First-principles data

When an O vacancy with added H near the interface of SiO2 on the (001) surface of Si (model 3) (0.3 Å on the silicon side of interface no. 1) is calculated with HISS (remark: one site in one model; shallow levels aren't counted), the energetically favored charge state with EF at the VBM of silicon is 1 e and the q(EF = EC), Si is -1 e.